r2SCAN meta-GGA run on MgAg4Al2 in R-3m, indium substituting for magnesium, substitution level 1/4 finished: substitution energy E_sub = 0.85 eV
PBEsol+DMFT run on TiNbSe in P4/nmm finished: maximum dynamically screened moment of a d shell in the paramagnetic state = 0.080 μ_B, maximum instantaneous local moment of a d shell = 1.736 μ_B, effective mass enhancement = 1.142
PET-OMat-S (machine-learned potential) run on Cs2AgIrCl6 in Fm-3m finished: volume = 27.8 A^3/atom
HISS+SOC run on SrAgAl2Si in Imm2, (100) surface, 4.2 Å film finished: density of electronic states g(E) within roughly 0.2 eV on either side of the Fermi level = 0.360 states/eV per atom
GW (G0W0 from r²SCAN) run on Sc3InCr2O12 in Amm2 finished: 50th-percentile optical transition energy = 7.911 eV
HISS run on Ni3GeSi2 in P21/m, neutral germanium vacancy, supercell size: 24 atoms finished: density of electronic states g(E) within roughly 0.4 eV on either side of the Fermi level = 0.177 states/eV per atom
r²SCAN-L run on Ti5GeSi2 in Fmmm, tin substituting for silicon, substitution level 1/8 (remark: doubtful: it includes the strain energy of another functional's geometry) finished: substitution energy E_sub = 1.93 eV
r2SCAN meta-GGA run on half-Heusler TiPtGe in F-43m, scandium substituting for germanium, substitution level 1/8 finished: calculated widest gap in the density of states around EF = 0.471 eV, calculated energy gap between occupied and unoccupied states = 0.000 eV
DFT (PBEsol) run on Zr4InC2S in P-6m2 finished: density of electronic states g(E) within roughly 0.4 eV on either side of the Fermi level = 0.278 states/eV per atom
r2SCAN meta-GGA run on (11-20) K6AsBi surface in P-6m2, slab thickness = 11.9 Å finished: surface energy σ = 0.25 J/m^2
PET-OMat-S (machine-learned potential) run on Nb8SnAu3C4 in Imm2 finished: ΔEf = -0.45 eV/atom
rVV10 run on In2SSe2 in C2/m, isolated sheet, number of layers: 2 finished: ionization potential = 6.19 eV
DFT (PBEsol) run on YCu4Ga8 in C2/m, neutral copper vacancy, supercell size: 26 atoms finished: density of electronic states g(E) within roughly 0.4 eV on either side of the Fermi level = 0.301 states/eV per atom
WC run on (010) CuCdGaS3 surface in Cm, slab thickness = 7.7 Å finished: EA = 4.05 eV
DFT-LDA run on ZrMo2VS8 in Pmm2, chlorine substituting for sulfur (next to 2 Mo and 1 V), substitution level 1/16 (remark: doubtful: it includes the strain energy of another functional's geometry) finished: substitution energy E_sub = -0.52 eV
DFT-LDA run on (100) RhAg2Zn5 surface in I4/mmm, slab thickness = 3.9 Å finished: workfunction = 4.05 eV